With PBE0-D3(BJ)//ωB97X-D3(BJ), we obtain for the gas-phase dissociative ionization e⁻ + AsMe2(tBu) → AsMe2⁺ + tBu + 2 e⁻ (remark: not checked against measurements) a thermodynamic threshold energy at 0 K of 10.16 eV.